Simulation summary

With DFT (r2SCAN), we obtain for Sr2PtRuO6 (C2/m) a bulk modulus B_0 of 131 GPa.
Calculations on Hf₃Fe₈Ga (R3m) with DFT (r2SCAN) yield a magnitude of the Hf spin magnetic moment with spin-orbit coupling of 0.54 Bohr magnetons, a magnitude of the Fe spin magnetic moment with spin-orbit coupling of 2.40 Bohr magnetons and a net μ_spin (SOC) of 15.24 μB per formula unit.
With DFT (r2SCAN), we obtain for Zn₂Ga₃Sn (Cmcm) an electric field gradient V_zz at Zn of -1.27 ×10²¹ V/m², an asymmetry parameter of the electric field gradient at Zn of 0.52, an abs(C_Q) for Zn of 3.74 MHz, a highest NQR transition frequency for Zn of 1.07 MHz, an electric field gradient V_zz at Sn of -7.86 ×10²¹ V/m² and an asymmetry parameter of the electric field gradient at Sn of 0.78.
With r2SCAN+rVV10, we obtain for YBi5 (Cmmm) an energy width ΔE of the hyperbolic window of 0.00 eV and an average interband ε₂ between 800 and 2500 nm of 55.
Calculations on ordered Mg₀.₂₅Hg₀.₇₅Br₂ (R-3m) with r2SCAN+rVV10 yield a convex hull distance ΔE_hull of 24 meV/atom, a cohesive energy per atom of 2.14 eV atom⁻¹, a density of 6.07 g/cm^3 and an energy of formation including the spin-orbit interaction of -0.803 eV atom⁻¹.
With r2SCAN+rVV10, we obtain for C₁₂H₁₁ClN₂O₈ (C2/c) an abs(C_Q) for Cl of 0.484 MHz and a highest NQR transition frequency for Cl of 0.251 MHz.
With DFT (r2SCAN), we obtain for Sr₂BiV₃O₁₁ (P-1) an effective hole mass along a direction 8 degrees from the crystallographic b axis of 2.7 m_0 and a hole mass 17° off the a-axis of 18 m_0.
Calculations on ordered YGe₀.₅Si₀.₅ (P2₁/m) with DFT (r2SCAN) yield a mean atomic volume of 22 Å³/atom.